| Formula | Symmetry | Method | Result |
|---|---|---|---|
| rhombohedral Zn$_{3}$BeS$_{4}$ | R3m | Boltzmann equation in r2SCAN | wave-like tunneling fraction of the lattice thermal conductivity at 300 K from the Boltzmann transport equation with r2SCAN 1.81 %; lattice thermal conductivity anisotropy ratio κ$_{max}$/κ$_{min}$ at 300 K (BTE, r2SCAN) 1.14; lowest principal lattice thermal conductivity at 300 K from the phonon Boltzmann equation with r2SCAN force constants 16.86 W/(m K); average frequency-normalised phonon linewidth at 300 K (Boltzmann transport, r2SCAN) 1.16 %; average κ$_{L}$ (r2SCAN, 300 K) 18.5 W/(m K) |
| monoclinic PbSn$_{2}$O$_{6}$ | P2$_{1}$/c | r²SCAN | volume per atom 12.5 Å^3/atom |